Computed values

Q: What does PBEsol+DMFT give for B11 TiAg [P4/nmm] (+3.6% [100]/[001] shear strain)?
A: The largest lasting moment of a d shell in the paramagnet is 0.078 μB, the largest instantaneous moment of a d shell is 1.672 μB and the mass enhancement of the quasiparticles is 1.133.

Task: estimate the PBEsol+DMFT result for orthorhombic zinc orthotitanate [Pbam].
Answer: largest lasting moment of a d shell in the paramagnet 0.043 μB and largest instantaneous moment of a d shell 1.152 μB

Q: What does PBEsol+DMFT give for trigonal RbMoSeO6 [P312] (uniaxially strained by +3% along [11-20])?
A: The largest lasting moment of a d shell in the paramagnet is 0.198 μB, the largest instantaneous moment of a d shell is 1.582 μB and the mass enhancement of the quasiparticles is 1.210.

Task: estimate the PBEsol+DMFT result for FeGa [Pm-3m] (remark: doubtful: the result may owe much to the strain of another method's geometry).
Answer: largest lasting moment of a d shell in the paramagnet 0.928 μB, largest instantaneous moment of a d shell 1.939 μB and mass enhancement of the quasiparticles 2.103